First-principles data

HSE06 run on lanthanum rhodium aluminum germanide La₂RhAl₄Ge₂ [I4/mmm], (100) slab, 4.3 Å thick finished: calculated band gap = 0.00 eV
MACE-MPA-0 (machine-learned potential) run on niobium ruthenium silicide Nb₂RuSi₂ [C2/m], neutral point defect v_Nb, pure-element reservoirs, 30-atom supercell (remark: doubtful: it relaxed to a cell whose proportions differ from the given one's by over 8%) finished: formation energy = 1.74 eV
SOGGA11 run on Zr₂InGa₂ intermetallic [P4/mbm] finished: formation energy = -0.52 eV/atom
r2SCAN+rVV10 run on delta-Al₃Ni₂ [P3̄m1], point defect Cr_Al (6-fold site), substitution level 1/18 finished: substitution energy = 2.14 eV
HSE06 run on copper iron cobalt selenide CuFeCo₄Se₈ [I4̄m2], neutral point defect v_Se (next to 3 Co and 1 Fe), periodic cell with 28 atoms (remark: not the ground state) finished: density of states within about 0.4 eV of the Fermi level = 0.102 states/eV per atom, spin polarisation near the Fermi level = 66.05 %, net spin moment of the cell = 10 μB, largest spin moment on one atom = 3.754 μB
HSE12s+SOC run on K5AuCl4 [C2/m] finished: mean electron effective mass = 0.85 m_e
HSE12s run on NbSe₂IBr [P1̄], 2D sheet, N = 4 layers finished: electron affinity = 3.93 eV
HSE06 run on Sc₄CoNi₃ intermetallic [P4/mmm] (remark: doubtful: it includes the strain energy of another functional's geometry) finished: formation energy = -0.52 eV/atom
PBEsol run on IrRh₇ intermetallic [Fm3̄m], point defect Co_Ir, substitution level 1/4 finished: substitution energy = 0.25 eV
PBEsol run on A-site-ordered perovskite LuFe₄Cu₃O₁₂ finished: density of states within about 0.4 eV of the Fermi level = 0.636 states/eV per atom, largest spin moment on one atom = 1.301 μB
optB88-vdW run on In₆Se₃S₂ [C2/m] finished: density of states within about 0.4 eV of the Fermi level = 0.221 states/eV per atom
r2SCAN run on BaAu4Bi [F-43m], Ga substituting for Au, 1 in 16 finished: substitution energy = 0.03 eV
optB88-vdW run on hafnium indium antimonide Hf₁₀In₃Sb₃ [P6̄2m], point defect Ga_In, substitution level 1/6 (remark: doubtful: it includes the strain energy of another functional's geometry) finished: substitution energy = -0.91 eV
PBEsol run on LiMgCl₂Br [P2₁/m] finished: elastic Debye temperature = 239.1 K
r2SCAN run on Cd2ZnSSe2 [Cmc21], (110) surface, 6.2 Å film finished: surface energy = 0.64 J/m2
HSE06 run on thorium chromium sulfide ThCrS₃ [Pnma], (001) slab, 11.7 Å thick (remark: not the ground state; doubtful) finished: ionization energy = 4.04 eV
LDA run on RuIr intermetallic [Pmma], (001) slab, 18.8 Å thick (remark: doubtful: it includes the strain energy of another functional's geometry) finished: surface energy = 3.32 J/m2
LDA run on Cd₃Zn₃S₄Se₂ [P4̄m2], neutral point defect v_Zn (next to 2 S and 2 Se), periodic cell with 24 atoms (remark: doubtful: the moment doesn't fit the electron count, so bands are partly filled on this k-mesh) finished: calculated widest gap near the Fermi level = 1.123 eV, calculated gap between filled and empty levels = 0.000 eV
HSE06 run on ordered Sc₂Si₀.₅Ge₁.₅O₇ [P1] (remark: doubtful: it includes the strain energy of another functional's geometry) finished: energy of mixing from Sc2Si2O7 and Sc2Ge2O7 in the P21/c structure = 3.817 meV/atom
PBEsol run on Sr₂Bi₂O₂Te₃(010) surface [C2/m], 6.4 Å thick finished: surface energy = 0.68 J/m2
PBEsol run on Y₆Pd₃In₂₂Sn₂ intermetallic [P1], dopants on nearby sites finished: density of states within about 0.4 eV of the Fermi level = 0.393 states/eV per atom, interaction energy of the pair (negative for attraction) = 0.125 eV
HSEsol run on In₂AlNAs₂(100) surface [I4̄m2], 5.9 Å thick finished: electron affinity = 4.45 eV
GAM run on ringwoodite (Mg₂SiO₄), point defect Ir_Si, substitution level 1/4 (remark: doubtful: it includes the strain energy of another functional's geometry) finished: substitution energy = 9.08 eV
rMS-RPBEl run on SrCa₄Mg intermetallic, (110) thin film, slab thickness of about 8 Å, indexed in the ordered cell, Ca atoms nearest the surface replaced with La finished: work function = 2.65 eV
r2SCAN+rVV10 run on YMn3Al2Ga2O12 [C2/m] (remark: not the ground state; doubtful) finished: hole mass (harmonic mean over directions) = 3.586 m_e
r2SCAN run on Pd₄NiCu₃ intermetallic [P4/mmm], neutral point defect Cu_Pd, periodic cell with 32 atoms finished: density of states within about 0.4 eV of the Fermi level = 0.540 states/eV per atom, spin polarisation near the Fermi level = -34.66 %, net spin moment of the cell = 5.954 μB, largest spin moment on one atom = 1.181 μB
PBEsol run on Ba4CrCuF12 [C2/m] (remark: doubtful: the cell and its end members may not have kept one structure) finished: energy of mixing from Ba2CuF6 and Ba2CrF6 in the Cmce structure = -83.89 meV/atom
r2SCAN run on Mg3Y3PtPd2 [P-62m], (10-10) surface, 12.6 Å film finished: mean distance to the nearest neighbour = 2.808 Å, distance between the film's outermost nuclei = 11.23 Å, shortest distance between two atoms = 2.682 Å
r2SCAN run on NbPtGe [Pnma], (001) surface, 15.0 Å film finished: surface energy = 1.86 J/m2
SCAN+rVV10 run on TiMoSn [I4/mmm] finished: density of states within about 0.2 eV of the Fermi level = 0.774 states/eV per atom
PET-MAD-S 1.6+D3(BJ) (machine-learned potential) run on PbCd5Se6 [R3], neutral Se interstitial, 24-atom cell, from the pure elements finished: formation energy = 0.90 eV
r2SCAN+rVV10 run on NiSn₂ intermetallic [Pnma], (010) slab, 8.0 Å thick finished: surface energy = 1.06 J/m2